| Crystal | Symmetry | Case | Theory | Result |
|---|---|---|---|---|
| NiWS4 (nickel tungsten sulfide) | #13 | - | LDA | density of states within about 0.4 eV of the Fermi energy 0.609 states/eV per atom |
| MgNi2Al intermetallic | #123 | - | LAK | density of states within about 0.4 eV of the Fermi energy 0.495 states/eV per atom |
| Nb6Pt3CuNi2 intermetallic | #12 | pressure: 20 GPa | GGA-PBEsol | density of states within about 0.4 eV of the Fermi energy 0.606 states/eV per atom |
| WZrMo2S8 (tungsten zirconium molybdenum sulfide) | #187 | - | rVV10 | density of states within about 0.4 eV of the Fermi energy 0.151 states/eV per atom; G_H 26.61 GPa; Young's modulus (Voigt–Reuss–Hill average) 68.54 GPa; C11 174.9 GPa; C12 65.03 GPa; C13 11.61 GPa |